Calculated properties

[r²SCAN+rVV10//rev-vdW-DF2] Ni(CO) adsorbed on (111)-oriented NiSi with Ni/Si termination after predeposition of 13.0 Si atoms/nm², periodic surface cell of 1.16 square nanometres (remark: the same calculation in rev-vdW-DF2 missed its lab check on clean surfaces): reaction energy to form it from solid nickel and gaseous CH4, H2O and H2 = 1.37 eV, change in adsorbate binding energy from the clean surface (positive = weakened, negative = strengthened) = 0.85 eV